Calculated properties

half-Heusler HfRhAs (space group F-43m), neutral Rh interstitial, 24-atom cell, from the pure elements by PET-OMat-S (machine-learned potential) → defect formation energy 1.27 eV
PbSi2C3 (space group P3m1), neutral silicon vacancy defect (site 1 of 4), relative to the pure elements, supercell of 36 atoms by vdW-DF3-opt2 → defect formation energy 2.28 eV
TiIrZn2 (space group F-43m), (110) face, t_film = 6.5 Å by optPBE-vdW (remark: doubtful: the cell's symmetry or starting geometry may have kept it from a lower structure) → DOS near EF (about ±0.2 eV) 0.848 states/eV per atom
CaLa4Zn5 (space group P4/mmm) by DFT (PBEsol) → c33 73.36 GPa, c44 35.28 GPa, Hill-averaged Poisson ratio 0.265, aggregate compressional wave velocity VP 3.667 km s⁻¹, transverse wave speed cT in a polycrystalline solid 2.073 km s⁻¹, ΘD (elastic) 235.0 K
LaPdCd (space group P31m), lithium substituting for palladium (next to 3 Cd and 6 La), site fraction 1/9 by DFT (r2SCAN) → substitutional energy 1.89 eV
YSi2 (space group P6/mmm) by hybrid DFT (HSE06) → DOS near EF (about ±0.4 eV) 0.462 states/eV per atom
Zr3Ag3S8 (space group R-3m) by OFR2 → DOS near EF (about ±0.4 eV) 0.288 states/eV per atom
RbLiZnO2 (space group C2/m) by DFT (PBEsol) → calculated minimum direct energy gap 2.233 eV
Ga6Te3SeS2 (space group Cm), ultrathin sheet, 2 layers thick by rVV10 → calculated band gap 1.09 eV
Sc6MnGa5 (space group Immm) by DFT (PBEsol) → formation energy -0.56 eV atom⁻¹
YTaN2 (space group R-3m), lanthanum substituting for yttrium, site fraction 1/7 by DFT (r2SCAN) → a 3.247 angstrom, length of lattice vector c 16.25 angstrom, ⟨d⟩ from the doped site to its 6 NNs 2.498 angstrom, atomic volume change ΔΩ/Ω0 1.734 %
Ag5Cu (space group P-3m1), (11-20) face, t_film = 8.5 Å by EAM (force field) → surface energy per unit area 1.12 J/m²
TiPt2Al (space group P4/mmm), (110) face, t_film = 8.0 Å by r2SCAN+SOC → calculated band gap 0.00 eV
CuAl2PSe2 (space group F222) by PET-OMat-S (machine-learned potential) → bulk modulus B0 70 GPa
BSe, ultrathin sheet by DFT (LDA) → CBM depth below vacuum 3.09 eV
PdAg3 (space group P63/mmc) by DFT (r2SCAN) → V/N 16.6 A^3/atom